We ran HSE06 on an In vacancy near the interface of HfO2 on In-terminated InAs(001) (6.7 Å into the InAs from interface 2, the lower cation-terminated (001) face of InAs against HfO2, at a site bonded to 4 As) (remark: one site in one model; one charge is only metastable; the defect moves or rebonds away from this site; this method missed its lab check) and found that its vertical trap level above E_V of InAs, charge state 0 → +1 is 0.44 eV, its E_relax after vertical transition (0 → +1) is 0.38 eV and its configuration-coordinate difference ΔQ between the +1 and 0 charge states is 9.3 amu^½ Å.